First-principles data

We ran rMS-RPBEl on CdHg3S4 in Pc, No. 7 (remark: doubtful: it includes the strain energy of another functional's geometry) and found that its energy relative to the ordered I-42m structure is -0.351 meV per atom.
We ran HSE on Ag3BiSe4 in Pmm2, No. 25 (remark: doubtful: it includes the strain energy of another functional's geometry) and found that its energy relative to the ordered I-42m structure is 77.81 meV per atom.
When Cu2CdGeTe4 in C2, No. 5 is calculated with PBEsol0 (remark: doubtful: it includes the strain energy of another functional's geometry), the energy relative to the ordered I-42m structure is 18.23 meV per atom.
When NaZn2AlSe4 in P1 is calculated with DFT-LDA (remark: doubtful: it includes the strain energy of another functional's geometry), the energy relative to the ordered I-42m structure is 22.23 meV per atom.
We ran HSE on Li2HgSiSe4 in Ama2 and found that its energy relative to the ordered I-42m structure is 4.748 meV per atom.
We ran MS-PBEl on AgCu2GaTe4 in Amm2 (remark: doubtful: it includes the strain energy of another functional's geometry) and found that its energy relative to the ordered I-42m structure is 2.807 meV per atom.
We ran DFT-LDA on Li2HgBr4 in I-4, No. 82 (remark: doubtful: it includes the strain energy of another functional's geometry) and found that its energy relative to the ordered I-42m structure is -0.184 meV per atom.
When Cd4AsSe2I in Ama2, No. 40 is calculated with B1WC (remark: doubtful: it includes the strain energy of another functional's geometry), the energy relative to the ordered I-42m structure is 7.548 meV per atom.
When Cu2CdSiTe4 in Aem2 is calculated with PBEsol+D3(BJ), the energy relative to the ordered I-42m structure is 21.46 meV per atom.
When MgAgZn2Se4 in P1, No. 1 is calculated with DFT-LDA (remark: doubtful: it includes the strain energy of another functional's geometry), the energy relative to the ordered I-42m structure is -7.949 meV per atom.
We ran r²SCAN on MgHg2ZnSe4 in Ama2 (remark: doubtful: it includes the strain energy of another functional's geometry) and found that its energy relative to the ordered I-42m structure is 9.715 meV per atom.
When Cu3AsS4 in Amm2 is calculated with r2SCAN+D4 (remark: doubtful: it includes the strain energy of another functional's geometry), the energy relative to the ordered I-42m structure is 88.07 meV per atom.
We ran HSE on MgCu2TiTe4 in Pmm2 (remark: doubtful: it includes the strain energy of another functional's geometry) and found that its energy relative to the ordered I-42m structure is 36.02 meV per atom.
When Rb2CsNbO4 in Aem2, No. 39 is calculated with revPBE0 (remark: doubtful: it includes the strain energy of another functional's geometry), the energy relative to the ordered I-42m structure is 13.90 meV per atom.
We ran HSE on MgTl2HfTe4 in P42/mcm (remark: doubtful: it includes the strain energy of another functional's geometry) and found that its energy relative to the ordered I-42m structure is 103.7 meV per atom.
We ran GGA-PBEsol on MgGa2GeN4 in Pmm2, No. 25 (remark: doubtful: it relaxed to a cell whose proportions differ from the given one's by over 8%) and found that its energy relative to the ordered I-42m structure is 59.37 meV per atom.
We ran r2SCAN0 on Cu2GaAlS4 in P1, No. 1 (remark: doubtful: it includes the strain energy of another functional's geometry) and found that its energy relative to the ordered I-42m structure is 47.54 meV per atom.
When Na2InGaTe4 in Pmm2, No. 25 is calculated with DFT-LDA (remark: doubtful: it includes the strain energy of another functional's geometry), the energy relative to the ordered I-42m structure is 4.067 meV per atom.
When Cu2BiScSe4 in Pmm2, No. 25 is calculated with r²SCAN, the energy relative to the ordered I-42m structure is 0.294 meV per atom.
We ran DFT-LDA on NaCd2InS4 in Pmm2, No. 25 (remark: doubtful: it includes the strain energy of another functional's geometry) and found that its energy relative to the ordered I-42m structure is 49.39 meV per atom.
When Cu2InGaTe4 in Pmm2, No. 25 is calculated with PET-OMat-S (machine-learned potential), the energy relative to the ordered I-42m structure is 1.861 meV per atom.
When AgFe2SbTe4 in Ama2, No. 40 is calculated with r2SCAN+rVV10 (remark: not the ground state; doubtful: it includes the strain energy of another functional's geometry), the energy relative to the ordered I-42m structure is -9.289 meV per atom.
We ran HSE on Ga4SnSb2Te in Cm, No. 8 (remark: doubtful: it includes the strain energy of another functional's geometry) and found that its energy relative to the ordered I-42m structure is 32.17 meV per atom.
We ran HSE on Ag2Li2TiS4 in Aem2, No. 39 (remark: doubtful: it includes the strain energy of another functional's geometry) and found that its energy relative to the ordered I-42m structure is -15.68 meV per atom.
We ran ωB97X on Mg2CuGaSe4 in Ama2, No. 40 (remark: doubtful: it includes the strain energy of another functional's geometry) and found that its energy relative to the ordered I-42m structure is 30.28 meV per atom.
We ran GGA-PBEsol on Cu2CdGeS4 in C2, No. 5 and found that its energy relative to the ordered I-42m structure is 13.94 meV per atom.
We ran r²SCAN on AgCd2GaO4 in Ama2 and found that its energy relative to the ordered I-42m structure is 45.93 meV per atom.
We ran GGA-PBEsol on AgNaIn2Te4 in Amm2, No. 38 and found that its energy relative to the ordered I-42m structure is 8.172 meV per atom.
When Cu2ZnGeTe4 in C2 is calculated with HSE (remark: doubtful: it includes the strain energy of another functional's geometry), the energy relative to the ordered I-42m structure is -3.629 meV per atom.
We ran ωB97X on MgHg3Se4 in Amm2, No. 38 (remark: doubtful: it includes the strain energy of another functional's geometry) and found that its energy relative to the ordered I-42m structure is 1.517 meV per atom.
When BeHgGe2As4 in Ama2, No. 40 is calculated with GGA-PBEsol, the energy relative to the ordered I-42m structure is 5.064 meV per atom.
We ran PET-OMat-S+D3(BJ) (machine-learned potential) on LiCuAg2Cl4 in Pmm2, No. 25 and found that its energy relative to the ordered I-42m structure is -0.832 meV per atom.